Simulation summary

According to r²SCAN+U, Ba2Ta3WO12 [R-3m] has an energy above hull of 107 meV/atom and a density of 7.05 g/cm³.